DFT results

Formula	Symmetry	Functional	Result	measured
monoclinic potassium terbium thulium oxide (K₂TbTmO₄)	P2/m, no. 10	r²SCAN shifted to the HSE06 gap	index of refraction at 589 nm for light polarized perpendicular to the ab-plane 1.78; index of refraction for b-polarized light (589 nm) 1.85; refractive index n along [100] at λ = 589 nm 1.85	-
triclinic C₆H₈BaO₁₀S₂	P1̄, no. 2	r²SCAN+rVV10 shifted to the HSE06 gap	n(589 nm) at 26° from the a axis 1.59; n (λ = 589 nm, E at 43° to b) 1.81; refractive index (589 nm, 31° from c) 1.86	-
monoclinic iron gallium chloride (FeGa₂Cl₈)	C2/c, no. 15	r²SCAN+U+rVV10 shifted to the HSE06 gap	refractive index at 589 nm normal to the bc plane 1.79; index of refraction for b-polarized light (589 nm) 1.82; c-axis refractive index at 589 nm 1.83	-
orthorhombic strontium gallium telluride (SrGa₂Te₄)	Cccm, no. 66	r²SCAN+rVV10 shifted to the HSE06 gap	refractive index n along [100] at λ = 589 nm 3.59; index of refraction for b-polarized light (589 nm) 3.18; c-axis refractive index at 589 nm 3.20	-
orthorhombic PbTe (lead(II) telluride)	Cmcm, no. 63	r²SCAN+rVV10 shifted to the HSE06 gap	refractive index n along [100] at λ = 589 nm 8.22; index of refraction for b-polarized light (589 nm) 5.52; c-axis refractive index at 589 nm 7.78	PbTe (Fm-3m): refractive index 5.5 (infrared, over 3.5-40 um), refractive index 5.48 (at 18520 nm)
monoclinic rubidium beryllium phosphide (RbBeP)	C2/m, no. 12	r²SCAN+rVV10 shifted to the HSE06 gap	refractive index (589 nm, 31° from c) 2.16; n(589 nm) at 47° from the a axis 2.59; index of refraction for b-polarized light (589 nm) 2.78	-
orthorhombic Ba₂SnS₃F₂	Pnma, no. 62	r²SCAN shifted to the HSE06 gap	refractive index n along [100] at λ = 589 nm 2.15; index of refraction for b-polarized light (589 nm) 2.21; c-axis refractive index at 589 nm 2.07	-
tetragonal gallium tantalum vanadium oxide (GaTaVO₆)	P4₂nm, no. 102	r²SCAN+U shifted to the HSE06 gap	n⊥c (λ = 589 nm) 2.32; c-axis refractive index at 589 nm 2.36	-
AgScMo2O8	P-3m1	r²SCAN shifted to the HSE06 gap	n⊥c (λ = 589 nm) 2.02; c-axis refractive index at 589 nm 2.04	-
rhombohedral thallium bismuth indium oxide (TlBi₂InO₆)	R3, no. 146	r²SCAN shifted to the HSE06 gap	n⊥c (λ = 589 nm) 2.49; c-axis refractive index at 589 nm 2.37	-
orthorhombic barium iron scandium oxide (Ba₂FeScO₅)	Cmc2₁, no. 36	r²SCAN+U shifted to the HSE06 gap	refractive index n along [100] at λ = 589 nm 2.05; index of refraction for b-polarized light (589 nm) 2.02; c-axis refractive index at 589 nm 1.98	-
tetragonal K₄H₂S	I4₁/amd, no. 141	r²SCAN+rVV10 shifted to the HSE06 gap	n⊥c (λ = 589 nm) 1.74; c-axis refractive index at 589 nm 1.70	-
monoclinic ordered Mg₀.₅Hg₀.₅Cl₂	C2/m, no. 12	r²SCAN+rVV10 shifted to the HSE06 gap	n(589 nm) at 41° from the a axis 1.88; index of refraction for b-polarized light (589 nm) 1.94; refractive index (589 nm, 11° from c) 1.96	-
monoclinic cesium thulium yttrium telluride (Cs₃TmY₂Te₆)	C2/m, no. 12	r²SCAN+rVV10 shifted to the HSE06 gap	index of refraction at 589 nm for light polarized perpendicular to the ab-plane 2.60; refractive index n along [100] at λ = 589 nm 2.78; index of refraction for b-polarized light (589 nm) 2.78	-
triclinic C₆H₁₂O₂N₂	P1̄, no. 2	r²SCAN+rVV10 shifted to the HSE06 gap	n (λ = 589 nm, E at 51° to b) 1.54; refractive index (589 nm, 27° from c) 1.65; n(589 nm) at 4° from the a axis 1.75	-
tetragonal KAlPo₂	I4/mcm, no. 140	r²SCAN shifted to the HSE06 gap with spin–orbit coupling	n⊥c (λ = 589 nm) 3.21; c-axis refractive index at 589 nm 3.87	-
orthorhombic ordered Rb₀.₅Li₀.₅Br	Cmcm, no. 63	r²SCAN+rVV10 shifted to the HSE06 gap	refractive index n along [100] at λ = 589 nm 1.68; index of refraction for b-polarized light (589 nm) 1.69; c-axis refractive index at 589 nm 1.68	-
tetragonal Ra₂Ca₂P₂O	I4/mmm, no. 139	r²SCAN+rVV10 shifted to the HSE06 gap	n⊥c (λ = 589 nm) 2.89; c-axis refractive index at 589 nm 2.86	-
monoclinic barium tungsten nitride (BaWN₃)	C2, no. 5	r²SCAN shifted to the HSE06 gap	index of refraction for b-polarized light (589 nm) 2.50; refractive index (589 nm, 24° from c) 2.69; n(589 nm) at 15° from the a axis 3.91	-
TlPb2MnCl8	P2/m	r²SCAN+U+rVV10 shifted to the HSE06 gap	refractive index nearly perpendicular to (100) at a wavelength of 589 nm 1.97; refractive index (589 nm, 8° from c) 2.06; index of refraction for b-polarized light (589 nm) 2.09	-
trigonal barium zinc phosphide (BaZn₂P₂)	P3̄m1, no. 164	r²SCAN shifted to the HSE06 gap	n⊥c (λ = 589 nm) 3.75; c-axis refractive index at 589 nm 4.24	-
monoclinic thallium yttrium beryllium fluoride (TlYBeF₆)	P2₁/m, no. 11	r²SCAN shifted to the HSE06 gap	n(589 nm) at 40° from the a axis 1.63; refractive index (589 nm, 17° from c) 1.64; index of refraction for b-polarized light (589 nm) 1.65	-
orthorhombic C₅H₉FN₂O₃	P2₁2₁2₁, no. 19	r²SCAN+rVV10 shifted to the HSE06 gap	refractive index n along [100] at λ = 589 nm 1.62; index of refraction for b-polarized light (589 nm) 1.52; c-axis refractive index at 589 nm 1.55	-
orthorhombic strontium tin phosphide (Sr₅Sn₂P₆)	Pbam, no. 55	r²SCAN+rVV10 shifted to the HSE06 gap	refractive index n along [100] at λ = 589 nm 3.33; index of refraction for b-polarized light (589 nm) 3.42; c-axis refractive index at 589 nm 3.43	-
orthorhombic Ag₂BO₂F	Cmcm, no. 63	r²SCAN shifted to the HSE06 gap	refractive index n along [100] at λ = 589 nm 1.83; index of refraction for b-polarized light (589 nm) 1.88; c-axis refractive index at 589 nm 1.87	-
monoclinic Sr₆As₂PCl₃	C2/m, no. 12	r²SCAN+rVV10 shifted to the HSE06 gap	index of refraction at 589 nm for light polarized perpendicular to the ab-plane 2.55; index of refraction for b-polarized light (589 nm) 2.76; refractive index n along [100] at λ = 589 nm 2.76	-
monoclinic C₁₂H₉FOS₂	P2₁, no. 4	r²SCAN+rVV10 shifted to the HSE06 gap	n(589 nm) at 35° from the a axis 1.84; index of refraction for b-polarized light (589 nm) 1.88; refractive index (589 nm, 28° from c) 2.19	-
tetragonal Rb₅Br₄F	I4, no. 79	r²SCAN+rVV10 shifted to the HSE06 gap	n⊥c (λ = 589 nm) 1.60; c-axis refractive index at 589 nm 1.61	-
tetragonal barium strontium manganese oxide (BaSr₂MnO₅)	I4/mcm, no. 140	r²SCAN+U shifted to the HSE06 gap	n⊥c (λ = 589 nm) 2.05; c-axis refractive index at 589 nm 2.19	-
tetragonal LaCeAsO₂	I4mm, no. 107	r²SCAN shifted to the HSE06 gap	n⊥c (λ = 589 nm) 1.62; c-axis refractive index at 589 nm 1.54	-
monoclinic TlMnSbS₃	P2₁/m, no. 11	r²SCAN+rVV10 shifted to the HSE06 gap	refractive index (589 nm, 18° from c) 2.97; n(589 nm) at 20° from the a axis 3.43; index of refraction for b-polarized light (589 nm) 3.50	-
monoclinic scandium plutonium bromide (ScPuBr₅)	P2₁/m, no. 11	r²SCAN+rVV10 shifted to the HSE06 gap	index of refraction for b-polarized light (589 nm) 1.56; refractive index (589 nm, 44° from c) 1.77; n(589 nm) at 45° from the a axis 2.17	-